| Crystal | Space group | System | Functional | Remark | Surface energy per unit area [J m-2] | measured |
|---|---|---|---|---|---|---|
| ordered Rb0.5K0.5H(11-20) slab | R-3m, rhombohedral | film thickness 8.3 Å | PBE+D3(BJ) | doubtful: it includes the strain energy of another functional's geometry | 0.36 | - |
| Pb2S3Sn(110) slab | I4/mmm, tetragonal | film thickness 11.9 Å | DFT-PBE | - | 0.11 | - |
| FeB-type SiTi(001) slab | Pnma, orthorhombic | film thickness 19.9 Å | DFT (LDA) | doubtful: it includes the strain energy of another functional's geometry | 2.84 | - |
| TiNbRu4Al2 | R-3m | (10-10) surface, 5.0 Å film | PET-OMat-S (machine-learned potential) | - | 2.62 | - |
| TiGeSi | F222 | (110) surface, 8.4 Å film | DFT-PBEsol | - | 2.13 | - |
| ordered Cd0.4Zn0.6S0.6Se0.4(11-20) slab | R3m, rhombohedral | film thickness 3.9 Å | LAK | doubtful: it includes the strain energy of another functional's geometry | 0.36 | - |
| Al2CuMg(001) slab | Cmcm, orthorhombic | film thickness 3.6 Å | PET-MAD-S 1.6 (machine-learned potential) | - | 1.62 | - |
| D022 InPd3(100) slab | - | film thickness 8.2 Å | DFT-PBEsol | - | 1.63 | - |
| rock-salt NZr(110) slab | Fm-3m, cubic | film thickness 11.3 Å | DFT-PBEsol | - | 2.89 | - |
| baddeleyite (O2Zr) | - | (001) slab, film thickness 8.0 Å | DFT-PBE | - | 1.15 | O2Zr (monoclinic, P21/c): mean surface energy = 3.4 J/m² (surface enthalpy, anhydrous surface, averaged over facets, calorimetry on nanoparticles) |
| Bi2O2Se(101) slab | I4/mmm, tetragonal | film thickness 7.5 Å | DFT-PBE | - | 0.34 | - |
| CNbTa(11-20) slab | P3m1, trigonal | film thickness 7.8 Å | DFT-PBE | - | 3.21 | - |
| NbSi4W(100) slab | C2/m, monoclinic | film thickness 8.0 Å | PET-MAD-S 1.6 (machine-learned potential) | - | 2.02 | - |
| MgO5Zr2(001) slab | Cmcm, orthorhombic | film thickness 5.2 Å | rigid-ion Morse (force field) | - | 2.56 | - |
| ordered SnSi1.5Ge1.5C(11-20) slab | R3m, rhombohedral | film thickness 7.4 Å | DFT (LDA) | - | 0.72 | - |
| ordered Sc0.5Al0.5N(110) slab | P4/mmm, tetragonal | film thickness 6.4 Å | PET-OMat-S (machine-learned potential) | - | 1.02 | - |
| Cd2HgS2Se(11-20) slab | P3m1, trigonal | film thickness 8.6 Å | WC | doubtful: it includes the strain energy of another functional's geometry | 0.30 | - |
| Cu3Sn(0001) slab | P63/mmc, hexagonal | film thickness 8.4 Å | DFT-PBEsol | - | 1.12 | - |
| wurtzite HgS(10-10) slab | - | film thickness 10.8 Å | WC | - | 0.28 | - |
| pyrite-type PtSb2(001) slab | Pa-3, cubic | film thickness 9.8 Å | DFT (LDA) | doubtful: it includes the strain energy of another functional's geometry | 0.92 | - |
| Cu4Zn(110) slab | I4/m, tetragonal | film thickness 12.3 Å | r²SCAN+D4 | doubtful: it includes the strain energy of another functional's geometry | 2.07 | - |
| chalcopyrite CuGaSe2(110) slab | I-42d, tetragonal | film thickness 6.0 Å | DFT-PBE | - | 0.30 | - |
| IrLaSi3(100) slab | I4mm, tetragonal | film thickness 4.3 Å | DFT-PBEsol | - | 1.52 | - |
| wurtzite CdSe | P63mc | (11-20) surface, 8.6 Å film | MACE-MPA-0 (machine-learned potential) | - | 0.24 | - |